{"compound": "aqueous cleavage of the Si-Si bond of Si(BH3⁻)(SiH3)(OH)-SiH3 (a cluster model of silicon with boron) by OH⁻", "system": "with 3 extra explicit water molecules and 1 M etchant, via an associative route", "method": "ωB97M-V/C-PCM//B3LYP-D4", "remark": "this method missed its lab check; in ωB97M-V/SMD it lies below a neighboring minimum, so is no barrier from that side; continuum solvation is poor at so high a charge", "Gibbs energy of the second transition state relative to the separated reactants (Si-Si breaks, 25 °C) [kJ/mol]": 55.6}
{"compound": "amorphous phase of In-Ga-Zn-O with 2:3:1 cation stoichiometry", "system": "O atom (neighbours Ga at 1.84 Å (which has 5 O), Zn at 2.00 Å (5 O), In at 2.20 Å (5 O), In at 2.20 Å (6 O); 2.96 Å from the defect) at an O vacancy (charge +1; the missing O was bonded to 2 In and 2 Ga; nearest metals In at 2.0 Å, In at 2.4 Å, Ga at 2.4 Å, Ga at 2.7 Å and Zn at 3.1 Å)", "method": "DFT-r2SCAN", "remark": "not checked against measurements; a learned potential made the glass; it may ionize in a larger cell; this form is never the stable one in HSE06", "isotropic ¹⁷O hyperfine coupling [MHz]": -52.2, "principal ¹⁷O hyperfine value (smallest in size) [MHz]": -45.2, "principal ¹⁷O hyperfine value (middle in size) [MHz]": -45.4, "principal ¹⁷O hyperfine value (largest in size) [MHz]": -65.9}
{"compound": "Zr(NMe2)4 adsorbed on Si(100)-(2×1), with one OH and one H on each dimer, and every OH on the same side of the row", "system": "coverage 0.85 per nm², reacted: ZrC8H25N4 (with H from the surface, on O)", "method": "RPBE-D3//r2SCAN+rVV10", "remark": "not checked against measurements; other products may be lower", "reactive adsorption energy from the gas (negative if exothermic) [eV]": -2.58}
{"compound": "initially bare rutile TiO2(110), after adsorbing 0.9 HCl per nm²", "system": "1.15 nm² cell", "method": "r2SCAN+rVV10", "remark": "sensitive to the slab's thickness", "shift of the vacuum level from the unmodified surface (against the potential deep in the slab) [eV]": 0.14}
{"compound": "the gas-phase dissociation W(vinyl)Cl5 → W(vinyl)Cl4 + Cl", "method": "PBE0-D3(BJ)//ωB97X-D3(BJ)", "remark": "not checked against measurements", "bond dissociation energy at 0 K [eV]": 1.94}
{"compound": "gaseous In2(C7H17N2O)2(Me)4 in the saturated vapor over solid In2(C7H17N2O)2(Me)4 (C7H17N2O has SMILES CN(C)CC([O-])CN(C)C)", "system": "molecular crystal, space group P-1, 1 formula unit per primitive cell, an ordered model of a disordered crystal", "method": "PBE0-D4//rev-vdW-DF2", "remark": "the same calculation in rev-vdW-DF2 missed its lab check on differences between like compounds; melting and decomposition are ignored; this method overstates metal-organics' vapor pressures, on average over tenfold; a very soft mode may overstate the entropy and pressure", "mole fraction (at the temperature where the vapor pressure is 1 Torr)": 1}
{"compound": "Mo₃Al", "space_group": "Pm3̄n", "system": "Al monovacancy (VAl)", "method": "RPBE + transition-state theory with r2SCAN vibrations", "remark": "the same calculation in r2SCAN missed its lab check on diffusion in compounds", "log10 of the defect's own diffusion coefficient in cm²/s at 300 °C": -31.2}
{"compound": "the aqueous cleavage of the Si-Si bond of SiH(GeH3)2-SiH3 (a cluster model of SiGe) by HF", "system": "3 further explicit waters, etchant at 1 mol/L, direct path with no adduct", "method": "PBE0-D3(BJ)/SMD//B3LYP-D4", "remark": "this method missed its lab check", "Gibbs energy of the reactant complex relative to the separated reactants (25 °C) [kJ/mol]": 28.5, "Gibbs energy of the transition state relative to the separated reactants (Si-F forms, Si-Si breaks and 3 H transfers, 25 °C) [kJ/mol]": 126.4, "Gibbs energy of the product complex relative to the separated reactants (25 °C) [kJ/mol]": -11.5}
{"compound": "gas-phase dissociative ionization e⁻ + CH2FCHF → CHF=CHF + H⁺ + 2 e⁻", "system": "parent molecule: 1,2-difluoroethyl radical", "method": "B2GP-PLYP-D3(BJ)//ωB97X-D3(BJ)", "remark": "not checked against measurements", "thermochemical threshold energy at 0 K [eV]": 15.20}
{"compound": "Si–Ge bond cleavage in SiH₂(GeH₃)-GeH₃ (SiGe cluster model) by HF with acetic acid in aqueous solution", "system": "3 additional explicit water molecules, 1 M preassociated etchant, associative pathway", "method": "ωB97M-V/SMD//B3LYP-D4", "remark": "this method missed its lab check; ωB97M-V's barriers for Ge and SiGe are far above those from measured etch rates", "gas-phase electronic part of the Gibbs energy barrier at 25 °C [kJ/mol]": 72.4, "continuum solvation part of the Gibbs energy barrier at 25 °C [kJ/mol]": -41.0, "zero-point part of the Gibbs energy barrier at 25 °C [kJ/mol]": 5.2, "thermal enthalpy part of the Gibbs energy barrier at 25 °C [kJ/mol]": 2.1, "entropic (-TΔS) part of the Gibbs energy barrier at 25 °C [kJ/mol]": 51.1}
{"compound": "(0001) surface of β-Si₃N₄ with NH₂ and NH coverages of 6.0 and 6.0 nm⁻²", "system": "C atom (in C4H10AlO; bonded to H, O and 2 C) of the adsorbed product of the step N-H* + AlMe2(OiPr) → N-AlMe(OiPr)* + CH4, at a coverage of 0.67/nm²", "method": "HSE06 ΔSCF on r2SCAN+rVV10 geometries", "remark": "its lab check passed, but had no case like this; the product may have lower forms", "core-level C 1s binding energy (from the vacuum level of the adsorbate-free surface, calibrated to one measured line) [eV]": 290.25}
{"compound": "Pd₅TlSe", "space_group": "P4/mmm", "system": "DFT-r2SCAN optimised crystal structure", "method": "DFT-PBEsol", "mean Fermi velocity [×10⁵ m/s]": 4.70}
{"compound": "amorphous HfO₂ with 6.7×10¹⁴ OH/cm²", "system": "reaction [C4H9S]* + HfCp2Cl2 → Cl* + [C4H9S]Hf(C5H5)2Cl (HfCp2Cl2 = dichlorobis(cyclopentadienyl)hafnium) at a full inhibitor layer of butanethiol (bound by BuSH + OH* → C4H9S* + H2O; 3.3 per nm²), 1.19 nm² slab cell, gas phase at 10 Pa", "method": "transition-state theory on r2SCAN+rVV10", "remark": "not checked against measurements; one patch of a glass that a learned potential made; the separated products may be too high; with estimated vibrations", "Arrhenius activation energy of desorption of the gaseous product (250 °C) [eV]": 0.83, "log10 of the prefactor of desorption of the gaseous product in s⁻¹ (250 °C)": 20.6, "log10 of the rate constant of desorption of the gaseous product in s⁻¹ (250 °C)": 12.6}
{"compound": "antifluorite Rh₂P", "system": "single-crystalline, (110) top surface, I ∥ [11̄0], specularity parameter p = 0 at all surfaces", "method": "r2SCAN + a Boltzmann size-effect model", "remark": "not checked against measurements; its bulk resistivity comes from a calculation that missed its lab check", "square-wire resistivity at 295 K (5 nm wide) [μΩ cm]": 23.9, "square-wire resistivity at 295 K (10 nm wide) [μΩ cm]": 13.8, "square-wire resistivity at 295 K (20 nm wide) [μΩ cm]": 8.67}
{"compound": "isolated Cr atom on suspended defect-free graphene, strained 4% biaxially in tension", "system": "at the saddle point for penetration through the sheet", "method": "r2SCAN+rVV10", "distance from the sheet's mid-plane [Å]": 0.02, "Bader charge of Cr [e]": 1.29, "Hirshfeld moment of Cr [μB]": 1.70, "net spin moment [μB]": 2, "shortest Cr-C distance [Å]": 1.85, "deformation energy of the sheet [eV]": 10.73}
{"compound": "YCo₂B₂", "space_group": "I4/mmm", "method": "DFT-HSE06", "remark": "not checked against measurements", "product ρλ of resistivity and mean free path (constant mean free path, along a) [×10⁻¹⁶ Ω m²]": 19.2, "product ρλ of resistivity and mean free path (constant mean free path, along c) [×10⁻¹⁶ Ω m²]": 10.7, "product ρλ of resistivity and mean free path (constant mean free path, averaged over directions) [×10⁻¹⁶ Ω m²]": 15.2}
{"compound": "the gas-phase dissociative ionization e⁻ + Hf(MeCp)Me(OMe) → HfMe(OMe) + MeCp⁺ + 2 e⁻", "method": "B2GP-PLYP-D3(BJ)//ωB97X-D3(BJ)", "remark": "not checked against measurements; a ground state's spin is unsure", "thermochemical threshold energy at 0 K [eV]": 12.40}
{"compound": "free-standing (0001) film of 10 cation layers cut from layered hexagonal (P63/mmc) GaN", "system": "indices based on a 3.3 × 3.3 × 4.7 Å unit cell, bare surfaces", "method": "one-shot HSE06 on r2SCAN+rVV10 orbitals and geometries", "remark": "this method missed its lab check; the k-mesh can miss a band edge", "ionisation energy (from the bulk band edge, mean of both faces) [eV]": 5.47}
{"compound": "B2 RuAl", "space_group": "Pm-3m", "system": "Si on Al's site", "method": "DFT-PBEsol", "remark": "not checked against measurements", "isotropic principal value of the elastic dipole (positive if it expands the crystal) [eV]": -3.1}
{"compound": "gaseous SiMe3(CH2tBu)", "system": "name: trimethyl(neopentyl)silane", "method": "ωB97M-V//ωB97X-D3(BJ)", "remark": "not checked against measurements", "vertical ionization energy [eV]": 9.71, "adiabatic ionization energy [eV]": 8.70}
{"compound": "CdS", "space_group": "P6₃mc", "system": "1/3[1̄21̄0](101̄0) slip, cut at d = 2.35 Å, in-plane biaxial strain ε_∥ = +2% (tension positive)", "method": "DFT-r2SCAN", "remark": "not checked against measurements", "unstable stacking fault energy (relaxed only along the normal) [mJ/m²]": 644, "fraction of the slip at the energy's maximum (relaxed only along the normal)": 0.5, "greatest restoring stress (relaxed only along the normal) [GPa]": 5.17}
{"compound": "splitting of SiH₃SiH₂SiH₂* into SiH₂SiH₂* + SiH₃* on the mixed nickel/silicon-terminated NiSi(111) surface", "method": "RPBE//rev-vdW-DF2", "remark": "not checked against measurements", "reaction energy (each species adsorbed separately) [eV]": -1.04}
{"compound": "Gd in place of Al at the 180° domain wall on (10-10) in wurtzite AlN", "system": "the zigzag inversion boundary IDB*, charge 0, one defect per 93 Å² of wall, wall moving held flat", "method": "LDA on r2SCAN+rVV10 geometries", "remark": "not checked against measurements", "barrier for the wall to step through the defect (easier direction) [eV]": 3.131, "barrier for the wall to step through the defect (harder direction) [eV]": 3.242, "highest overall climb for the wall to pass the defect (easier direction) [eV]": 3.217, "highest overall climb for the wall to pass the defect (harder direction) [eV]": 3.245, "barrier for the same area of wall without the defect [eV]": 2.976}
{"compound": "porous OSG (SiCOH) with CH3/Si = 2/3 (Si₂₇C₁₈O₄₅H₅₄ cell)", "system": "reaction Si-O + H2 → Si-H + H-O of one molecule with one Si-O bond, representative scissile bond of 1.63 Å, attacked Si center bearing 3 O and 1 C, departing O 2-fold coordinated by Si with a bond angle of 133°", "method": "r2SCAN on r2SCAN+rVV10 geometries", "remark": "the same calculation in r2SCAN+rVV10 missed its lab check on reaction energies; the glass is a bond-switching model", "reaction energy (from the free gas and the empty glass, negative if favourable) [eV]": 1.33}